Computed values

Crystal, Symmetry, System, Theory, Remark, Result
Hf₂InC, No. 160, -, DFT (r2SCAN), -, lowest optical-branch frequency at the BZ center (negative for an imaginary mode) 76.13 cm⁻¹
TlScCdF₆, No. 149, -, DFT (r2SCAN), -, lowest optical-branch frequency at the BZ center (negative for an imaginary mode) 51.22 cm⁻¹
SbNS₂Cl₆, No. 71, pressurized to 2 GPa, PET-OMat-S+D3(BJ) (machine-learned potential), -, lowest optical-branch frequency at the BZ center (negative for an imaginary mode) -52.24 cm⁻¹
NbPt₂, No. 71, (001) plane strained biaxially by +0.8%, DFT (r2SCAN), -, lowest optical-branch frequency at the BZ center (negative for an imaginary mode) 100.9 cm⁻¹
BaCu₂HfS₄, No. 23, using the BaCu₂HfSe₄ cell parameters, DFT (r2SCAN), -, lowest optical-branch frequency at the BZ center (negative for an imaginary mode) 41.46 cm⁻¹; average high-frequency dielectric constant 5.091; zero-frequency electronic refractive index (directional average) 2.256
LaAgMgIn₄, No. 123, -, hybrid DFT (HSE06), -, lowest optical-branch frequency at the BZ center (negative for an imaginary mode) 58.03 cm⁻¹
ZnAlPSe, R3m, -, DFT-LDA, -, lowest optical-branch frequency at the BZ center (negative for an imaginary mode) 79.44 cm⁻¹
Ca₂AgAs, No. 225, -, PET-MAD-S 1.6 (machine-learned potential), -, lowest optical-branch frequency at the BZ center (negative for an imaginary mode) 84.12 cm⁻¹
SrZn₂GaSi, No. 107, -, DFT (PBEsol), -, lowest optical-branch frequency at the BZ center (negative for an imaginary mode) 80.69 cm⁻¹
Hg₆S₃Se₂Te, No. 115, -, DFT (PBEsol), "metallic, and in good metals electrons carry most of the heat; the lattice part leaves out scattering by electrons, so may be too high", lowest optical-branch frequency at the BZ center (negative for an imaginary mode) 13.02 cm⁻¹; isotropic average of the lattice thermal conductivity tensor at 300 K 0.469 W/mK; basal-plane (⊥ c) lattice thermal conductivity at T = 300 K 0.517 W/mK; κph ∥ c at 300 K 0.373 W/mK; mean κ_lat of the monoisotopic crystal at T = 300 K 0.471 W/mK
CdI2-type NiO₂, -, +1.5% [11-20]/[0001] shear strain, r²SCAN+D3(BJ), -, lowest optical-branch frequency at the BZ center (negative for an imaginary mode) 532.2 cm⁻¹
CsBaP, No. 129, -, PET-OMat-S+D3(BJ) (machine-learned potential), -, lowest optical-branch frequency at the BZ center (negative for an imaginary mode) 38.56 cm⁻¹